| compound | symmetry | system | functional | remark | result |
|---|---|---|---|---|---|
| 3C-SiC | F$\bar{4}$3m | N$_{\mathrm{i}}$, total magnetic moment 0 μB for q = +1 and 1 μB for q = 0 | DD-r2SCAN | the spin is unsure; a lower electronic state was found | donor level (1+/0) above E$_{v}$ 1.14 eV; donor level (1+/0) below E$_{c}$ 1.46 eV |
| ordered Hf$_{0.5}$Zr$_{0.5}$O$_{2}$ | P$\bar{1}$ | Re$_{\mathrm{Zr}}$, alloy with an ordered atomic arrangement | r2SCAN with HSE06 band edges | spin-orbit coupling matters here, and is left out; less sure for a partly filled d or f shell; a charge may not be stable; the host's gap may be too narrow | acceptor level (0/1-) above E$_{v}$ 4.53 eV; acceptor level (0/1-) below E$_{c}$ 0.85 eV; double acceptor level (1-/2-) above E$_{v}$ 4.65 eV; double acceptor level (1-/2-) below E$_{c}$ 0.73 eV; triple acceptor level (2-/3-) above E$_{v}$ 4.68 eV; triple acceptor level (2-/3-) below E$_{c}$ 0.70 eV |
| tetragonal ordered Mg$_{0.5}$Zn$_{0.5}$Se | P$\bar{4}$m2 | As$_{\mathrm{i}}$, alloy with an ordered atomic arrangement | r2SCAN+rVV10 with HSE06 band edges | a lower state may be missing; the host's gap may be too narrow | donor level (1+/0) above E$_{v}$ 1.55 eV; donor level (1+/0) below E$_{c}$ 1.39 eV; acceptor level (0/1-) above E$_{v}$ 1.98 eV; acceptor level (0/1-) below E$_{c}$ 0.96 eV |
| wurtzite AlN | P6$_{3}$mc | (S$_{\mathrm{N}}$ + Ca$_{\mathrm{Al}}$) complex, most stable geometry for each charge state | r2SCAN meta-GGA | the pair may not be bound; one charge would lose its carrier to a band; not checked against measurements | double donor level (2+/1+) above E$_{v}$ -0.17 eV; rate of change with pressure of E$_{T}$ − E$_{V}$ for the (+2/+1) level -4 meV/GPa; d[E$_{C}$ − ε(+2/+1)]/dP 46 meV/GPa |
| diamond cubic Si | Fd$\bar{3}$m | (Ge$_{\mathrm{Si}}$ + Au$_{\mathrm{Si}}$) complex, total magnetic moment 2 μB for q = +1 and 3 μB for q = 0 | HISS | the spin is unsure; this method missed its lab check | donor level (1+/0) above E$_{v}$ 0.31 eV; donor level (1+/0) below E$_{c}$ 1.11 eV |
| MgAl$_{2}$O$_{4}$ spinel | Fd$\bar{3}$m | Pd$_{\mathrm{i}}$ | G₀W₀@r2SCAN + r2SCAN relaxation energies | a lower state may be missing; less sure for a partly filled d or f shell; the host's gap may be too narrow; not converged with the cell's size; not checked against measurements | donor level (1+/0) above E$_{v}$ 4.72 eV; transition level (0/2-) above E$_{v}$ 7.41 eV |
| cubic ordered In$_{0.25}$Al$_{0.75}$As | P$\bar{4}$3m | Pd$_{\mathrm{In}}$, alloy with an ordered atomic arrangement | r2SCAN with HSE06 band edges | less sure for a partly filled d or f shell; a charge may not be stable; an unsure finite-size correction | triple acceptor level (2-/3-) above E$_{v}$ 2.12 eV; triple acceptor level (2-/3-) below E$_{c}$ 0.03 eV |
| zincblende GaP | F$\bar{4}$3m | Vac$_{\mathrm{P}}$, total magnetic moment 0 μB for q = +1 and 1 μB for q = 0 | DD-r2SCAN | one charge is never the lowest (negative U) | donor level (1+/0) above E$_{v}$ 1.29 eV; donor level (1+/0) below E$_{c}$ 1.06 eV |
| rutile tin dioxide | P4_2/mnm | Re substituting for Sn, spin-polarized, total moment 2 μB at charge state +1 and 3 μB at charge state 0 | DD-r2SCAN | - | donor level (1+/0) above E$_{v}$ 2.83 eV; donor level (1+/0) below E$_{c}$ 1.16 eV |
| PbZrO3 | Pbam | S on O's site, on the 4f site with 2 Zr neighbours at a mean 2.05 Å | r2SCAN with HSE06 band edges | a charge may not be stable; a lower state may be missing; the host's gap is unsure; the carriers probably lie mostly on the host's atoms | transition level (0/2-) above E$_{v}$ 3.72 eV; transition level (0/2-) below E$_{c}$ 0.14 eV |
| CuAu-I Ga$_{0.5}$Al$_{0.5}$As | - | K$_{\mathrm{Ga}}$, alloy with an ordered atomic arrangement | DD-RSH-CAM | a charge may not be stable | acceptor level (0/1-) above E$_{v}$ 0.86 eV; acceptor level (0/1-) below E$_{c}$ 1.15 eV; double acceptor level (1-/2-) above E$_{v}$ 1.01 eV; double acceptor level (1-/2-) below E$_{c}$ 1.00 eV |
| rhombohedral Bi$_{2}$Se$_{3}$ | - | Co$_{\mathrm{Bi}}$ | r2SCAN+rVV10 with HSE06 band edges | spin-orbit coupling matters here, and is left out; less sure for a partly filled d or f shell; this method missed its lab check | acceptor level (0/1-) above E$_{v}$ 0.06 eV; acceptor level (0/1-) below E$_{c}$ 0.75 eV |
| wurtzite BeO | - | (F$_{\mathrm{O}}$ + B$_{\mathrm{Be}}$) complex, most stable geometry for each charge state | r2SCAN meta-GGA | not checked against measurements | acceptor level (0/1-) above E$_{v}$ 6.77 eV; rate of change with pressure of E$_{T}$ − E$_{V}$ for the (0/-1) level 34 meV/GPa; d[E$_{C}$ − ε(0/-1)]/dP 16 meV/GPa |
| cubic Y2O3 | Ia-3 | Ni on Y's site, on the Y site with 6 O neighbours at a mean 2.28 Å, net spin 1 μB at charge +2 and 0 μB at charge +1, in a metastable form at charge +2 | HSE06 hybrid DFT | the same atoms are lower as another defect; the host itself traps this carrier about as well | double donor level (2+/1+) above E$_{v}$ 0.26 eV; double donor level (2+/1+) below E$_{c}$ 5.40 eV |
| O_ad on free-standing ML SnO | - | - | rev-vdW-DF2 | the adatom has sunk in, nearly as a split interstitial; one charge is never the lowest in HSE06 (negative U); such values missed their lab check | acceptor level (0/1-) above E$_{v}$ 2.21 eV; acceptor level (0/1-) below E$_{c}$ 0.83 eV; (0/-1) charge transition level relative to the vacuum level -3.37 eV |
| CaF2 | Fm-3m | Ga on Ca's site | r2SCAN with HSE06 band edges | a charge may not be stable; an unsure finite-size correction; the host's gap may be too narrow; this method missed its lab check | transition level (1-/3-) above E$_{v}$ 9.25 eV; transition level (1-/3-) below E$_{c}$ 0.20 eV; transition level (3-/4-) above E$_{v}$ 9.33 eV; transition level (3-/4-) below E$_{c}$ 0.11 eV |